Relaxed structures from a DFT study of Sn on Ga's site next to a vacancy of As in GaAs (F-43m)

They can include metastable forms and reference structures, such as a clean host or a free molecule. Learned potentials proposed many of the starting structures, and made any amorphous part.

A periodic cell (As127Ga127Sn), relaxed in r2SCAN:
255
Lattice="-11.3357 11.3357 11.3357 11.3357 -11.3357 11.3357 11.3357 11.3357 -11.3357" pbc="T T T"
As 9.921 9.886 -7.09
Ga 11.348 5.657 -5.656
Ga 8.504 8.475 -5.672
Ga 14.184 8.477 -5.661
Ga 11.379 11.269 -5.681
Ga 8.359 13.928 -5.527
As 7.085 9.894 -4.254
As 7.072 4.251 -4.24
As 12.779 4.257 -4.223
As 9.92 7.069 -4.244
As 12.768 9.88 -4.231
As 9.971 12.697 -4.239
Ga 5.683 14.158 -2.852
Ga 5.646 2.843 -2.815
Ga 11.343 2.841 -2.825
Ga 17.01 2.837 -2.815
Ga 2.821 5.667 -2.819
Ga 8.496 5.66 -2.825
Ga 14.216 5.66 -2.787
Ga 5.66 8.488 -2.829
Ga 11.344 8.473 -2.822
Ga 8.493 11.299 -2.824
As 7.076 1.437 -1.401
As 12.764 1.427 -1.408
As 18.426 1.433 -1.394
As 4.218 4.247 -1.387
As 9.919 4.251 -1.407
As 1.411 7.088 -1.403
As 7.077 7.077 -1.409
As 12.766 7.071 -1.398
As 4.253 9.921 -1.422
As 9.926 9.901 -1.412
As 7.096 12.749 -1.425
As 4.27 15.591 -1.438
As 15.661 4.265 -1.344
Ga 5.665 0.003 0.002
Ga 11.338 0.009 0.001
Ga 2.792 2.82 0.04
Ga 8.495 2.845 0.016
Ga 14.193 2.84 0.009
Ga 0.003 5.674 0.032
Ga 5.65 5.667 0.01
Ga 11.339 5.662 0.012
Ga 2.831 8.513 0
Ga 8.494 8.494 0.007
Ga 5.669 11.336 -0.003
Ga 2.847 14.173 -0.015
Ga 2.839 19.819 -0.008
As 12.76 -1.411 1.41
As 21.244 1.336 1.366
As 4.246 1.41 1.423
As 9.916 1.42 1.421
As 15.62 1.436 1.429
As 12.762 4.249 1.425
As 7.071 4.256 1.43
As 4.234 7.088 1.421
As 9.918 7.083 1.422
As 7.08 9.918 1.418
As 1.439 9.977 1.392
As 4.266 12.769 1.41
As 9.919 12.75 1.411
As 1.426 15.587 1.406
As 1.421 21.221 1.41
As 1.359 4.225 1.473
As -1.389 7.104 1.455
Ga 11.338 -2.825 2.831
Ga 19.849 -0.067 2.788
Ga 2.856 -0.048 2.816
Ga 8.497 0.001 2.835
Ga 14.184 0.011 2.828
Ga 5.649 2.838 2.846
Ga 11.337 2.834 2.835
Ga 17.056 2.891 2.814
Ga 2.799 5.674 2.829
Ga 8.493 5.672 2.84
Ga 14.179 5.674 2.836
Ga 5.654 8.504 2.836
Ga 11.336 8.51 2.829
Ga 0.039 8.564 2.794
Ga -2.829 11.348 2.841
Ga 8.5 11.336 2.833
Ga 2.847 11.364 2.832
Ga 0.003 14.175 2.828
Ga 5.681 14.178 2.832
Ga 2.843 16.995 2.831
Ga 0.003 19.808 2.828
Sn -0.362 2.969 3.194
Ga -2.423 5.765 3.285
As 15.579 -1.435 4.24
As 12.756 1.414 4.248
As 18.407 1.361 4.197
As 4.216 4.249 4.25
As 9.914 4.248 4.248
As 15.599 4.254 4.248
As 1.375 7.102 4.222
As 12.756 7.092 4.245
As -1.418 15.589 4.25
As 4.265 -1.445 4.255
As 9.916 -1.415 4.251
As 1.466 1.337 4.26
As 7.075 1.415 4.251
As -4.239 7.134 4.281
As 7.073 7.089 4.253
As -1.42 9.928 4.252
As 4.235 9.922 4.25
As 9.916 9.92 4.251
As 1.419 12.767 4.253
As 7.084 12.752 4.252
As 4.261 15.586 4.254
As 1.425 18.405 4.254
Ga -0.471 5.766 5.238
Ga 5.682 -5.675 5.675
Ga 11.327 -5.663 5.674
Ga 8.499 -2.83 5.674
Ga 14.16 -2.842 5.673
Ga 5.652 0.005 5.671
Ga 11.334 0 5.667
Ga 16.991 -0.037 5.674
Ga 8.493 2.832 5.666
Ga 14.175 2.837 5.655
Ga 2.77 2.852 5.677
Ga 5.644 5.664 5.654
Ga 11.335 5.669 5.653
Ga 2.801 8.498 5.659
Ga 8.493 8.506 5.668
Ga -2.884 8.575 5.716
Ga -0.009 11.348 5.66
Ga 5.661 11.336 5.67
Ga 11.332 11.337 5.67
Ga -2.84 14.177 5.672
Ga 2.84 14.175 5.675
Ga 8.501 14.168 5.674
As 1.192 4.338 6.852
As -4.217 4.275 7.049
As 7.094 -7.087 7.098
As 12.737 -7.08 7.095
As 4.269 -4.263 7.1
As 15.577 -4.259 7.09
As 9.914 -4.246 7.094
As 7.077 -1.414 7.091
As 12.749 -1.418 7.087
As 4.225 1.434 7.076
As 9.915 1.417 7.082
As 15.593 1.414 7.071
As 7.068 4.249 7.073
As 12.757 4.254 7.069
As -7.079 7.091 7.084
As -1.448 7.132 7.069
As 4.221 7.081 7.064
As 9.913 7.076 7.07
As 1.41 9.935 7.079
As 7.075 9.922 7.09
As 12.752 9.917 7.083
As -4.282 9.987 7.113
As -1.414 12.769 7.089
As 4.256 12.762 7.093
As 9.916 12.751 7.092
Ga 0.02 2.893 8.445
Ga 2.706 5.652 8.369
Ga 11.321 -8.498 8.517
Ga 8.513 -5.672 8.522
Ga 5.677 -2.841 8.521
Ga 11.331 -2.831 8.513
Ga 2.836 0.002 8.5
Ga 8.497 0.001 8.506
Ga 14.17 0 8.498
Ga 5.646 2.837 8.493
Ga 11.335 2.843 8.486
Ga -2.81 5.698 8.497
Ga 8.491 5.661 8.485
Ga 14.174 5.668 8.488
Ga -5.67 8.518 8.502
Ga -0.007 8.518 8.489
Ga 5.646 8.495 8.49
Ga 11.333 8.486 8.484
Ga 2.831 11.343 8.499
Ga 8.496 11.34 8.515
Ga -2.836 11.371 8.519
As 4.175 4.265 9.842
As 9.918 -7.086 9.95
As 7.103 -4.254 9.945
As 4.253 -1.415 9.922
As 9.917 -1.412 9.931
As 1.403 1.436 9.883
As 7.074 1.426 9.911
As 12.757 1.434 9.901
As -1.416 4.253 9.903
As 9.913 4.251 9.906
As -4.252 7.091 9.91
As 1.399 7.083 9.889
As 7.066 7.072 9.898
As 12.754 7.075 9.907
As -7.091 9.921 9.922
As -1.42 9.934 9.916
As 4.245 9.921 9.914
As 9.912 9.891 9.901
Ga 2.851 -2.84 11.343
Ga 0.004 0.011 11.319
Ga 5.668 0.007 11.336
Ga 11.335 0.028 11.32
Ga -2.824 2.837 11.328
Ga 2.823 2.84 11.31
Ga 8.492 2.84 11.327
Ga -5.656 5.668 11.329
Ga -0.005 5.674 11.323
Ga 5.619 5.659 11.286
Ga 11.336 5.66 11.324
Ga -2.831 8.509 11.329
Ga 2.824 8.495 11.315
Ga 8.492 8.477 11.318
Ga 5.667 11.337 11.331
Ga 11.351 11.287 11.31
Ga 8.493 -8.486 11.395
Ga 8.508 -2.837 11.365
Ga 5.796 -5.681 11.459
As 1.421 -1.411 12.743
As 4.24 1.427 12.739
As 9.914 1.432 12.748
As 1.407 4.249 12.74
As -4.238 4.254 12.746
As 7.055 4.257 12.723
As -7.076 7.075 12.749
As -1.413 7.092 12.747
As 4.229 7.071 12.736
As 9.913 7.069 12.742
As 7.062 9.88 12.735
As 4.278 -4.252 12.768
As 7.088 -1.401 12.757
As -4.252 9.917 12.751
As 7.312 -7.001 12.971
Ga 5.677 -2.817 14.175
Ga 2.83 0.009 14.165
Ga -0.003 2.835 14.166
Ga 5.656 2.841 14.159
Ga -2.822 5.669 14.167
Ga 2.819 5.662 14.163
Ga 8.488 5.657 14.155
Ga -5.653 8.486 14.169
Ga 5.654 8.473 14.158
As 4.25 -1.4 15.587
As 1.41 1.42 15.586
As 7.078 1.434 15.581
As -1.417 4.248 15.588
As 4.238 4.251 15.584
As -4.239 7.077 15.59
As 1.409 7.083 15.584
As 7.076 7.069 15.583
Ga 5.67 -5.638 16.977
Ga 2.838 -2.827 16.998
Ga 5.648 0.036 17.003
Ga 2.815 2.846 17.007
Ga 5.657 5.66 17.006
As 4.232 1.437 18.426
Ga 2.829 0.002 19.838
As 1.408 1.409 21.256

A periodic cell (As127Ga127Sn), relaxed in HSE06:
255
Lattice="-11.3671 11.3671 11.3671 11.3671 -11.3671 11.3671 11.3671 11.3671 -11.3671" pbc="T T T"
As 9.948 9.945 -7.115
Ga 11.378 5.71 -5.694
Ga 8.522 8.532 -5.692
Ga 8.526 14.173 -5.701
Ga 5.683 17.033 -5.684
As 7.107 4.286 -4.26
As 12.803 4.297 -4.281
As 9.95 7.119 -4.27
As 7.095 9.946 -4.272
As 9.951 12.771 -4.267
As 7.075 15.561 -4.292
Ga 11.381 8.536 -2.854
Ga 5.671 2.879 -2.848
Ga 11.411 2.906 -2.822
Ga 8.529 5.71 -2.838
Ga 14.225 5.706 -2.849
Ga 5.675 8.532 -2.844
Ga 8.522 11.36 -2.845
Ga 5.666 14.173 -2.841
Ga 2.846 17.043 -2.836
As 1.426 1.423 -1.419
As 18.464 1.422 -1.422
As 7.092 1.476 -1.366
As 12.838 1.5 -1.422
As 4.256 4.281 -1.411
As 9.951 4.297 -1.416
As 15.647 4.29 -1.425
As 7.097 7.119 -1.417
As 12.798 7.12 -1.425
As 4.252 9.945 -1.418
As 9.947 9.943 -1.42
As 7.1 12.771 -1.415
As 4.264 15.613 -1.421
As 1.425 18.464 -1.415
Ga 2.858 2.83 0.006
Ga 19.89 2.84 -0.002
Ga 8.545 2.906 0.044
Ga 14.235 2.891 0.019
Ga 0.005 5.674 0.002
Ga 5.673 5.71 0.011
Ga 11.373 5.713 0.006
Ga 2.83 8.531 0.006
Ga 8.513 8.536 0.014
Ga -0.001 11.366 0.003
Ga 5.674 11.36 0.01
Ga 2.839 14.199 0.005
Ga 8.532 14.197 -0.007
Ga 0.002 17.042 0.005
Ga 5.694 17.033 -0.005
As 4.299 1.401 1.408
As 15.629 1.429 1.416
As 21.313 1.417 1.416
As 1.431 4.257 1.427
As 7.086 4.297 1.436
As 12.795 4.296 1.428
As -1.415 7.097 1.426
As 4.244 7.117 1.437
As 9.942 7.12 1.431
As 1.413 9.948 1.433
As -1.419 12.79 1.426
As 4.253 12.778 1.435
As 9.943 12.773 1.425
As 1.427 15.624 1.431
As 7.11 15.614 1.416
As 9.945 1.5 1.471
As 7.076 9.94 1.45
Ga 2.868 -0.006 2.832
Ga 8.52 -0.017 2.779
Ga 14.176 0.014 2.809
Ga 19.888 -0.012 2.826
Ga 0.005 2.832 2.84
Ga 5.686 2.839 2.846
Ga 17.051 2.84 2.84
Ga -2.837 5.676 2.847
Ga 14.216 5.702 2.85
Ga -2.831 11.365 2.848
Ga 8.517 11.362 2.85
Ga 5.686 14.202 2.842
Ga 2.861 17.057 2.834
Ga 0.006 19.898 2.83
Ga 11.386 2.891 2.869
Ga 2.834 5.69 2.862
Ga 8.518 5.706 2.858
Ga -0.002 8.518 2.853
Ga 5.636 8.534 2.891
Ga 11.368 8.533 2.853
Ga 2.832 11.361 2.868
Ga 0.006 14.197 2.858
As 4.34 -1.436 4.188
As 9.948 -1.419 4.231
As 15.604 -1.417 4.237
As 7.114 1.403 4.237
As 18.466 1.401 4.247
As 1.437 18.484 4.244
As 18.466 -4.255 4.255
As 1.435 1.411 4.253
As 12.783 1.429 4.262
As -1.422 4.246 4.264
As 4.259 4.26 4.267
As 9.942 4.29 4.28
As 15.626 4.26 4.259
As -4.263 7.097 4.269
As 1.405 7.106 4.292
As 7.088 7.116 4.282
As 12.79 7.114 4.273
As -1.419 9.943 4.276
As 4.187 9.931 4.34
As 9.942 9.946 4.274
As -4.25 12.791 4.27
As 1.408 12.768 4.299
As 7.094 12.779 4.27
As -1.411 15.648 4.257
As 4.266 15.627 4.259
Ga 2.891 -2.834 5.636
Ga 17.045 -5.671 5.679
Ga 8.539 -2.838 5.662
Ga 14.199 -2.841 5.669
Ga 0.01 -0.007 5.674
Ga 5.693 -0.004 5.663
Ga 11.355 -0.003 5.668
Ga 17.034 -0.01 5.667
Ga 2.841 2.835 5.686
Ga 8.522 2.837 5.67
Ga 14.207 2.84 5.684
Ga -0.006 5.666 5.694
Ga 5.663 5.691 5.695
Ga 11.366 5.699 5.701
Ga -2.815 8.493 5.683
Ga 8.517 8.532 5.699
Ga 0.021 11.305 5.738
Ga -5.675 11.378 5.693
Ga 5.663 11.363 5.693
Ga 11.367 11.359 5.698
Ga -2.848 14.246 5.671
Ga 2.845 14.206 5.686
Ga 8.522 14.209 5.678
Ga 2.714 8.541 5.817
As 12.786 -7.104 7.102
As 4.282 -4.251 7.088
As 9.944 -4.267 7.095
As 15.622 -4.255 7.099
As 1.45 -1.427 7.076
As 7.116 -1.42 7.09
As 12.775 -1.426 7.094
As 4.27 1.412 7.095
As 9.945 1.422 7.097
As 15.614 1.401 7.099
As 1.416 4.247 7.11
As 7.097 4.26 7.098
As 12.788 4.264 7.106
As -7.098 7.097 7.104
As -1.453 7.054 7.116
As 4.234 7.108 7.125
As 9.942 7.113 7.118
As -4.241 9.916 7.127
As 7.09 9.948 7.116
As -7.097 12.791 7.117
As -1.366 12.843 7.092
As 4.237 12.77 7.114
As 7.098 15.627 7.097
As 1.196 9.86 7.34
Ga -3.019 11.625 8.348
Ga 11.368 -8.526 8.525
Ga 8.524 -5.688 8.519
Ga 14.201 -5.675 8.52
Ga 5.699 -2.835 8.517
Ga 11.36 -2.846 8.519
Ga 2.85 -0.005 8.517
Ga 8.526 0.002 8.519
Ga 14.193 -0.012 8.521
Ga -0.007 2.83 8.532
Ga 5.678 2.842 8.523
Ga 11.365 2.84 8.523
Ga -2.891 5.61 8.477
Ga 2.81 5.688 8.535
Ga 8.518 5.679 8.525
Ga 5.662 8.529 8.539
Ga 11.368 8.524 8.539
Ga -8.519 11.365 8.537
Ga 2.779 11.35 8.521
Ga 8.519 11.369 8.526
Ga 5.67 14.204 8.522
Ga -5.684 8.493 8.552
Ga -0.461 8.421 8.944
As 9.946 -7.106 9.945
As 7.118 -4.254 9.942
As 12.782 -4.261 9.948
As 4.274 -1.421 9.942
As 9.948 -1.418 9.944
As 1.425 1.406 9.943
As 7.106 1.422 9.944
As 12.783 1.417 9.946
As -1.422 4.255 9.945
As 4.249 4.259 9.946
As 9.945 4.261 9.946
As -4.25 7.054 9.915
As 7.095 7.1 9.944
As -7.091 9.943 9.949
As 4.23 9.948 9.948
As 9.943 9.949 9.948
As 1.381 7.089 9.978
Ga -2.422 8.422 10.905
Sn -0.341 11.231 11.027
Ga 5.7 -5.668 11.366
Ga 2.853 -2.834 11.369
Ga 8.539 -2.843 11.368
Ga 0.004 -0.006 11.371
Ga 5.698 -0.008 11.368
Ga 2.856 2.814 11.368
Ga 8.525 2.841 11.368
Ga 0.04 5.623 11.407
Ga 5.671 5.681 11.364
Ga -8.515 8.518 11.365
Ga 2.81 8.521 11.375
Ga 8.519 8.521 11.361
Ga -5.629 11.305 11.388
Ga -11.364 11.366 11.366
Ga 5.667 11.364 11.355
As -4.027 9.86 12.564
As -1.389 7.089 12.748
As 1.374 9.975 12.741
As 7.106 -7.103 12.789
As 4.273 -4.253 12.791
As 1.429 -1.422 12.797
As 7.119 -1.424 12.793
As 4.279 1.405 12.794
As 1.445 4.205 12.812
As 7.101 4.263 12.786
As -7.075 7.106 12.773
As 4.249 7.101 12.784
As 9.948 7.106 12.782
As -9.935 9.948 12.78
As 7.093 9.941 12.775
Ga -5.55 8.541 14.082
Ga 5.696 -2.842 14.213
Ga 2.853 -0.003 14.22
Ga 0 2.814 14.223
Ga 5.686 2.842 14.211
Ga -2.833 5.689 14.177
Ga 2.841 5.673 14.209
Ga 8.52 5.692 14.201
Ga 0.008 8.521 14.177
Ga 5.669 8.526 14.199
As 4.278 -1.426 15.646
As 1.427 1.405 15.647
As -1.421 4.26 15.616
As 4.267 4.26 15.634
As -4.242 7.108 15.602
As 1.417 7.101 15.617
Ga -5.672 5.691 17.03
Ga -0.003 5.681 17.039
Ga 2.846 -2.842 17.063
Ga 2.844 2.842 17.054
As 1.426 -1.424 18.486
As -1.423 1.422 18.473

A periodic cell (As127Ga127Sn, charge +2), relaxed in DD-r2SCAN (8.6% exact exchange):
255
Lattice="-11.3151 11.3151 11.3151 11.3151 -11.3151 11.3151 11.3151 11.3151 -11.3151" pbc="T T T"
Ga 11.295 8.499 -8.499
Ga 8.498 11.296 -8.499
As 7.069 7.069 -7.069
As 12.726 7.086 -7.086
As 9.901 9.901 -7.067
As 7.086 12.726 -7.086
Ga 5.655 5.656 -5.656
Ga 11.313 5.665 -5.665
Ga 16.961 5.663 -5.663
Ga 8.482 8.483 -5.654
Ga 14.136 8.483 -5.653
Ga 5.664 11.314 -5.665
Ga 8.482 14.137 -5.653
Ga 5.663 16.962 -5.663
Ga 11.311 11.312 -5.646
As 7.071 4.242 -4.242
As 12.727 4.249 -4.248
As 18.375 4.243 -4.243
As 4.242 7.071 -4.242
As 9.899 7.071 -4.244
As 15.553 7.071 -4.242
As 7.071 9.9 -4.244
As 12.727 9.898 -4.239
As 4.248 12.727 -4.248
As 9.898 12.727 -4.239
As 7.07 15.554 -4.242
As 4.243 18.375 -4.243
Ga 5.694 2.816 -2.815
Ga 11.319 2.831 -2.83
Ga 16.96 2.827 -2.827
Ga 2.815 5.695 -2.815
Ga 8.491 5.656 -2.826
Ga 14.139 5.656 -2.829
Ga 5.655 8.491 -2.826
Ga 11.312 8.484 -2.826
Ga 2.83 11.319 -2.83
Ga 8.483 11.312 -2.826
Ga 5.656 14.14 -2.829
Ga 2.827 16.96 -2.827
As 7.101 1.413 -1.413
As 12.729 1.414 -1.414
As 18.376 1.413 -1.412
As 4.244 4.244 -1.439
As 9.906 4.245 -1.414
As 15.552 4.242 -1.414
As 1.412 7.101 -1.413
As 7.071 7.072 -1.419
As 12.728 7.071 -1.415
As 4.245 9.907 -1.414
As 9.897 9.898 -1.414
As 1.414 12.729 -1.414
As 7.07 12.729 -1.415
As 4.242 15.553 -1.414
As 1.412 18.377 -1.412
Sn 0.349 0.35 -0.35
Ga 5.699 0.008 -0.008
Ga 11.319 -0.001 0.001
Ga 16.961 -0.003 0.004
Ga 8.506 2.836 0.009
Ga 14.141 2.826 0.002
Ga 19.767 2.813 0.029
Ga 0.007 5.7 -0.008
Ga 5.674 5.674 0.021
Ga 11.319 5.659 0.002
Ga 16.962 5.656 -0.001
Ga 2.835 8.507 0.009
Ga 8.487 8.487 0.005
Ga 14.143 8.483 -0.004
Ga -0.001 11.319 0.001
Ga 5.659 11.32 0.002
Ga 11.314 11.314 -0.004
Ga 2.826 14.142 0.002
Ga 8.483 14.143 -0.004
Ga -0.004 16.961 0.004
Ga 5.656 16.963 -0.001
Ga 2.812 19.768 0.029
Ga 3.031 3.031 0.245
As 1.418 -1.395 1.395
As 7.074 -1.419 1.42
As 12.729 -1.417 1.418
As 18.382 -1.414 1.414
As -1.395 1.419 1.395
As 4.265 1.371 1.449
As 9.906 1.412 1.418
As 15.554 1.412 1.417
As 7.078 4.243 1.418
As 12.728 4.242 1.415
As 18.374 4.249 1.422
As 1.37 4.266 1.449
As -1.42 7.074 1.42
As 4.242 7.079 1.418
As 9.9 7.071 1.414
As 15.554 7.072 1.414
As 1.412 9.907 1.418
As 7.07 9.901 1.414
As 12.727 9.897 1.409
As -1.418 12.729 1.418
As 4.241 12.729 1.415
As 9.897 12.727 1.409
As 1.412 15.554 1.417
As 7.071 15.555 1.414
As -1.414 18.383 1.414
As 4.248 18.374 1.422
Ga 5.653 -2.832 2.832
Ga 11.31 -2.828 2.828
Ga 16.969 -2.833 2.833
Ga 8.491 0.001 2.829
Ga 14.141 -0.003 2.832
Ga 11.319 2.828 2.832
Ga 16.967 2.822 2.833
Ga -2.832 5.654 2.832
Ga 8.493 5.663 2.837
Ga 14.148 5.65 2.825
Ga 0.001 8.491 2.829
Ga 5.663 8.494 2.837
Ga 11.316 8.486 2.824
Ga -2.828 11.31 2.828
Ga 2.828 11.32 2.832
Ga 8.486 11.316 2.824
Ga -0.003 14.141 2.832
Ga 5.65 14.148 2.825
Ga -2.833 16.969 2.833
Ga 2.821 16.968 2.833
Ga 2.812 -0.028 2.862
Ga -0.029 2.813 2.862
Ga 5.683 2.847 2.86
Ga 2.846 5.683 2.86
As 7.07 -4.243 4.243
As 12.733 -4.243 4.244
As 9.9 -1.414 4.244
As 15.558 -1.416 4.244
As 12.73 1.414 4.244
As 9.901 4.24 4.243
As 15.556 4.239 4.245
As -4.244 7.07 4.243
As 7.071 7.072 4.245
As 12.722 7.062 4.237
As -1.415 9.901 4.244
As 4.239 9.901 4.243
As 9.895 9.896 4.241
As -4.244 12.734 4.244
As 1.413 12.731 4.244
As 7.062 12.723 4.237
As -1.416 15.559 4.244
As 4.238 15.557 4.245
As 4.248 -1.422 4.256
As 1.412 1.413 4.254
As 7.078 1.408 4.253
As -1.422 4.249 4.256
As 4.243 4.243 4.255
As 1.407 7.079 4.253
Ga 11.294 -5.641 5.641
Ga 14.161 8.456 5.632
Ga -5.642 11.295 5.641
Ga 8.455 14.162 5.632
Ga 8.478 -2.821 5.652
Ga 14.141 -2.824 5.66
Ga 5.656 0.002 5.667
Ga 11.313 0.005 5.656
Ga 2.827 2.827 5.67
Ga 8.49 2.833 5.665
Ga 14.144 2.825 5.659
Ga 11.316 5.648 5.659
Ga 0.001 5.656 5.667
Ga 5.663 5.663 5.668
Ga -2.822 8.479 5.652
Ga 2.833 8.491 5.665
Ga 8.483 8.483 5.662
Ga 0.004 11.314 5.656
Ga 5.647 11.317 5.659
Ga -2.824 14.142 5.66
Ga 2.824 14.145 5.659
As 12.685 9.867 7.05
As 9.866 12.686 7.05
As 12.753 -7.071 7.071
As 9.897 -4.236 7.073
As 7.071 -1.414 7.075
As 12.729 -1.408 7.07
As 4.242 1.414 7.078
As 9.9 1.413 7.074
As 1.413 4.242 7.078
As 7.07 4.242 7.076
As 12.728 4.238 7.073
As -1.414 7.072 7.075
As 4.241 7.071 7.076
As 9.893 7.059 7.066
As -4.237 9.898 7.073
As 1.413 9.901 7.074
As 7.058 9.893 7.066
As -1.409 12.73 7.07
As 4.237 12.729 7.073
As -7.072 12.754 7.072
Ga 11.07 -8.285 8.285
Ga -8.285 11.071 8.285
Ga 8.455 -5.632 8.469
Ga 5.65 -2.824 8.482
Ga 11.306 -2.808 8.479
Ga 2.826 -0.002 8.488
Ga 8.483 0.004 8.487
Ga -0.002 2.826 8.488
Ga 5.656 2.829 8.491
Ga 11.313 2.827 8.489
Ga -2.825 5.65 8.482
Ga 2.829 5.656 8.491
Ga 8.482 5.653 8.494
Ga -5.632 8.456 8.469
Ga 0.004 8.483 8.487
Ga 5.652 8.483 8.494
Ga 11.286 8.453 8.502
Ga -2.809 11.306 8.479
Ga 2.826 11.313 8.489
Ga 8.452 11.287 8.502
As 9.866 -7.049 9.945
As 7.062 -4.236 9.908
As 4.241 -1.415 9.902
As 9.897 -1.408 9.903
As 1.414 1.414 9.901
As 7.07 1.415 9.902
As -1.415 4.242 9.902
As 4.248 4.248 9.903
As 9.897 4.239 9.903
As -4.237 7.062 9.908
As 1.415 7.071 9.902
As 7.086 7.086 9.904
As -7.05 9.867 9.945
As -1.409 9.897 9.903
As 4.238 9.898 9.903
As 9.92 9.92 9.897
Ga 8.485 -2.824 11.314
Ga 5.659 -0.001 11.311
Ga 2.83 2.831 11.311
Ga 8.483 2.826 11.318
Ga -0.002 5.659 11.311
Ga 5.664 5.665 11.317
Ga -2.824 8.486 11.314
Ga 2.826 8.484 11.318
Ga 8.498 8.498 11.334
As 7.07 -1.414 12.729
As 4.245 1.415 12.724
As 1.414 4.245 12.724
As 7.071 4.244 12.731
As -1.415 7.071 12.729
As 4.243 7.071 12.731
Ga 5.663 -2.836 14.137
Ga 2.835 -0.009 14.124
Ga -0.009 2.836 14.124
Ga 5.655 2.826 14.139
Ga -2.837 5.663 14.137
Ga 2.826 5.656 14.139
As 1.412 1.413 15.529
As 4.242 -1.417 15.552
As -1.418 4.243 15.552
As 4.242 4.242 15.559
Ga 0.007 0.008 16.931
Ga 2.815 2.816 16.936
